Calculated properties

Formula; Method; Minimum Mg-Mg distance [angstrom]; Shortest Mg-O distance [angstrom]; Minimum O-O distance [angstrom]
the Σ17 (410)[001] symmetric tilt grain boundary in rock-salt MgO; DFT (r2SCAN); 2.82; 1.93; 2.82